crystal; space group; system; method; longest distance from Sc to its first shell of neighbours [Å]; mean transverse strain [%]
NaLaScNbO₆; C2/m, No. 12; uniaxial strain ∥ [100]: +3%; r2SCAN; 2.165; -0.635